Computed values

bare TiN(100), reaction [C4H9S]* + GaMe3 → Me* + [C4H9S]GaMe2 (GaMe3 = trimethylgallium) at a full inhibitor layer of butanethiol (bound by BuSH → C4H9S* + ½ H2; 5.6 per nm²), less one molecule per cell,, 1.78 nm² cell, gas at 10 Pa | transition-state theory on optB88-vdW//r2SCAN+rVV10 (remark: not checked against measurements; from a constrained structure, not a true saddle; the products lie above the transition state; the reference layer relaxed to a lower form; the top may be a constrained point on the way into the layer; with estimated vibrations) | Arrhenius activation energy of the reaction from the adsorbed state (250 °C) 1.10 eV | log10 of the rate constant of the reaction from the adsorbed state in s⁻¹ (250 °C) 1.5 | log10 of the reaction probability per collision (250 °C) -15.2
a-SiO2 slab with 4.1 surface OH per nm², reaction [C8H17O3P]H* + Hf(NMe2)4 → [C8H17O3P]Hf(NMe2)3* + HNMe2 (Hf(NMe2)4 = tetrakis(dimethylamido)hafnium) at a full inhibitor layer of octylphosphonic acid (bound by OctPO3H2 + OH* → PC8H18O3* + H2O; 4.1 per nm²), 1.45 nm² cell | optB88-vdW//r2SCAN+rVV10 (remark: not checked against measurements; one patch of a glass that a learned potential made; the slab has a lower form) | transition-state energy (relative to the separated reactants) 0.76 eV | activation barrier (from the adsorbed state) 1.86 eV
clean Cu(110) surface, reaction Ru(tmm)(CO)3 → Ru(tmm)(CO)2* + CO* (Ru(tmm)(CO)3 = tricarbonyl(trimethylenemethane)ruthenium), 1.08 nm² cell, gas at 10 Pa | transition-state theory on r2SCAN+rVV10 (remark: this method missed its lab check on sticking probabilities; a higher saddle may lie on the way; the adsorbed molecule has a nearly broken bond; with estimated vibrations) | log10 of the prefactor of the reaction from the adsorbed state in s⁻¹ (250 °C) 13.7 | log10 of the rate constant of the reaction from the adsorbed state in s⁻¹ (250 °C) 5.6
amorphous HfO2 with 6.7 OH per nm², carrying the product of O-H* + Ru(cymene)(chd) → O-Ru(cymene)(chd·H)*, reaction Ru(cymene)(chd·H)* + H2 → Ru(chd·H)(H2)* + cymene (with the co-reactant's H-H bond parted), 1.19 nm² cell | optB88-vdW//r2SCAN+rVV10 (remark: not checked against measurements; a lower path may exist; a structure isn't fully relaxed; crowded by its periodic images; one patch of a glass that a learned potential made; the saddle may be that of another motion) | activation barrier (from the adsorbed state) 1.37 eV | transition-state energy (relative to the separated reactants) 1.22 eV
NH2/NH-terminated amorphous Si3N4 (4.3 NH2/nm², 4.3 NH/nm²), reaction [C2H3O2]* + MoCp2H2 → H* + [C2H3O2]MoH(C5H5)2 (MoCp2H2 = bis(cyclopentadienyl)dihydridomolybdenum) at a full inhibitor layer of acetic acid (bound by AcOH + NH2* → C2H3O2* + NH3; 4.3 per nm²), 1.16 nm² cell | r2SCAN+rVV10 (remark: one patch of a glass that a learned potential made; the slab has a lower form) | Bader charge of the reacting Si atom at the transition state 3.13 e | Bader charge of the reacting O atom at the transition state -1.34 e | Bader charge of the reacting Mo atom at the transition state 1.46 e | Bader charge of the reacting H atom at the transition state -0.68 e
clean c-TaN(100), distorted, reaction Ru(EtCp)(NC4H4) → Ru(EtCp)* + NC4H4* (Ru(EtCp)(NC4H4) = (ethylcyclopentadienyl)(pyrrolyl)ruthenium), 1.54 nm² cell, gas at 10 Pa | transition-state theory on optB88-vdW//r2SCAN+rVV10 (remark: r2SCAN+rVV10 missed its lab check on sticking probabilities; a higher saddle may lie on the way; a structure isn't fully relaxed; its electronic state is in doubt; the adsorbed molecule has a nearly broken bond; the ideal slab's distortion is peculiar to this cell) | Arrhenius activation energy of the reaction from the adsorbed state (250 °C) 0.38 eV | log10 of the rate constant of the reaction from the adsorbed state in s⁻¹ (250 °C) 9.2 | log10 of the forward rate per site in s⁻¹, ignoring the reverse reaction (250 °C) 4.2
clean W(110) surface, reaction [C4H9S]* + WOCl4 → Cl* + [C4H9S]WOCl3 at a full inhibitor layer of butanethiol (bound by BuSH → C4H9S* + ½ H2; 6.1 per nm²), less one molecule per cell,, 1.48 nm² cell, gas at 10 Pa | transition-state theory on r2SCAN+rVV10 (remark: not checked against measurements; from a constrained structure, not a true saddle; the adsorbed precursor is ionized, so this holds only at about one per cell; the reference layer relaxed to a lower form; the top may be a constrained point on the way into the layer; with estimated vibrations) | log10 of the prefactor of the reaction from the adsorbed state in s⁻¹ (400 °C) 12.2 | log10 of the rate constant of the reaction from the adsorbed state in s⁻¹ (400 °C) 6.7
bare Ru(0001), reaction Ru(acac)3 → Ru(acac)2* + acac* (Ru(acac)3 = tris(acetylacetonato)ruthenium) at a full inhibitor layer of bis(dimethylamino)dimethylsilane (bound by SiMe2(NMe2)2 → SiC6H17N2* + ½ H2; 1.9 per nm²), less one molecule per cell,, 1.57 nm² cell | r2SCAN+rVV10 (remark: not checked against measurements) | reaction energy (from the separated reactants to the adsorbed products) -1.43 eV
wurtzite CoO(0001) with 5.7 bridging OH per nm² (a model of cobalt's native oxide), carrying the product of RuCp2 → C10H9Ru* + H* (by C-H scission, and then H2O leaves to the gas, taking the surface's OH with it), reaction Ru(C5H5)(C5H4)* + H2 → RuH(C5H4)* + CpH, 1.40 nm² cell, gas at 10 Pa | transition-state theory on rev-vdW-DF2//r2SCAN+rVV10 (remark: not checked against measurements; the precursor's own reaction is doubtful; this method nearly closes the oxide's gap) | log10 of the net rate per site in s⁻¹, ignoring competing reactions (150 °C) -22.1 | log10 of the net rate per site in s⁻¹, ignoring competing reactions (250 °C) -16.4 | log10 of the net rate per site in s⁻¹, ignoring competing reactions (350 °C) -12.7 | log10 of the net rate per site in s⁻¹, ignoring competing reactions (450 °C) -10.1
clean (110) surface of RuO2, reaction Hf(NMe2)4 → Hf(NMe2)3* + NMe2* (Hf(NMe2)4 = tetrakis(dimethylamido)hafnium), 1.18 nm² cell | r2SCAN+rVV10 (remark: not checked against measurements; r2SCAN+rVV10's magnetism here may be an artefact) | reaction energy (from the separated reactants to the adsorbed products, with the surface annealed) -6.48 eV